MoO2Cl2 adsorbed on hydroxylated rutile SnO2(110), with 4.7 terminal OH and 4.7 bridging OH per nm², coverage 0.78 per nm², intact | ωB97M-V//r2SCAN+rVV10 (remark: not checked against measurements; depends on the slab's thickness) | adsorption energy (negative if bound) -1.05 eV
NH3 on a clean germanium (100) surface, p(2×2) reconstruction with asymmetric (buckled) dimers, associative (non-dissociative) adsorption at 0.78 nm⁻² | RPA+rSE@PBEsol//r2SCAN+rVV10 (remark: this method missed its lab check) | adsorption energy (negative if bound) -1.13 eV